Simulation summary

Pd 4-atom cluster supported on TiN(111) with a complete F layer occupying the next layer of N sites, lowest form found, unreacted with the surface | r2SCAN+rVV10 (remark: this method missed its lab check; rests on an intact structure that is metastable against reacting with the surface; this method wrongly makes the bulk metal magnetic; an idealized termination) | E_f/atom, referenced to the bulk metal 2.33 eV
Ni_6 on β-Si₃N₄(101̄0) (4.5 NH₂ nm⁻² and 4.5 NH nm⁻²), lowest form found, unreacted with the surface | PBEsol (remark: the same calculation in r2SCAN+rVV10 missed its lab check; an atom lies within the surface) | E_f/atom, referenced to the bulk metal 1.88 eV | cohesive energy per atom of the adsorbed cluster, including its bonding to the surface, vs. free atoms (positive = bound) 3.58 eV | binding energy relative to separate adsorbed clusters of 3 and 3 atoms (positive if bound) 1.53 eV
cluster of 5 Pd atoms on Si(111) with each top Si atom bonded to one CH₃, lowest form found, unreacted with the surface | r2SCAN+rVV10 (remark: this method missed its lab check; an atom lies within the surface; the lowest form lies wholly beneath the top layer; rests on an intact structure that is metastable against reacting with the surface; this method wrongly makes the bulk metal magnetic; the flat form isn't level) | E_f/atom, referenced to the bulk metal 0.69 eV
a 5-atom Pd cluster on a free monolayer of MoS2, with one top S in 16 missing, lowest form found, unreacted with the surface | PBEsol (remark: the same calculation in r2SCAN+rVV10 missed its lab check; the flat form isn't level) | E_f/atom, referenced to the bulk metal 1.03 eV | cohesive energy per atom of the adsorbed cluster, including its bonding to the surface, vs. free atoms (positive = bound) 3.41 eV
2-atom Mo cluster on Mo(110), with half a layer of O in threefold hollows (2×1), lowest form found, including any reaction with the surface | RPBE (remark: the same calculation in r2SCAN+rVV10 missed its lab check; it reacts with the surface, and a lower structure may well be missing) | E_f/atom, referenced to the bulk metal 0.91 eV
Fe_6 cluster on α-cristobalite SiO₂(101) (2.4 OSiMe3/nm², 2.4 OH/nm²), lowest form found, unreacted with the surface | rev-vdW-DF2 (remark: the same calculation in r2SCAN+rVV10 missed its lab check; may include a change of the surface itself; an atom lies within the surface; rests on an intact structure that is metastable against reacting with the surface) | E_f/atom, referenced to the bulk metal 2.26 eV | cohesive energy per atom of the adsorbed cluster, including its bonding to the surface, vs. free atoms (positive = bound) 2.77 eV | binding energy relative to separate adsorbed clusters of 4 and 2 atoms (positive if bound) 3.27 eV | binding energy relative to separate adsorbed clusters of 3 and 3 atoms (positive if bound) 4.09 eV
cluster of 5 Co atoms on the bare monoclinic WO₃(001) surface, lowest form found, unreacted with the surface | rev-vdW-DF2 (remark: the same calculation in r2SCAN+rVV10 missed its lab check) | E_f/atom, referenced to the bulk metal 1.34 eV | cohesive energy per atom of the adsorbed cluster, including its bonding to the surface, vs. free atoms (positive = bound) 3.83 eV | binding energy relative to separate adsorbed clusters of 3 and 2 atoms (positive if bound) 0.80 eV
a 6-atom Zn cluster on monolayer 1T-SnS2, lowest form found, unreacted with the surface | r2SCAN+rVV10 (remark: this method missed its lab check; the flat form isn't level) | E_f/atom, referenced to the bulk metal 0.75 eV | cohesive energy per atom of the adsorbed cluster, including its bonding to the surface, vs. free atoms (positive = bound) 0.93 eV | binding energy relative to separate adsorbed clusters of 4 and 2 atoms (positive if bound) 0.48 eV | binding energy relative to separate adsorbed clusters of 3 and 3 atoms (positive if bound) 0.61 eV
a 5-atom Zn cluster on bare InP(110), lowest form found, unreacted with the surface | PBEsol (remark: the same calculation in r2SCAN+rVV10 missed its lab check; the flat form isn't level) | E_f/atom, referenced to the bulk metal 0.52 eV | cohesive energy per atom of the adsorbed cluster, including its bonding to the surface, vs. free atoms (positive = bound) 1.07 eV | binding energy relative to separate adsorbed clusters of 3 and 2 atoms (positive if bound) 0.05 eV
a 6-atom Pd cluster on Al(111), lowest form found, unreacted with the surface | RPBE (remark: the same calculation in r2SCAN+rVV10 missed its lab check; a larger cell may hold a lower, longer shape; rests on an intact structure that is metastable against reacting with the surface; this method wrongly makes the bulk metal magnetic) | E_f/atom, referenced to the bulk metal -0.71 eV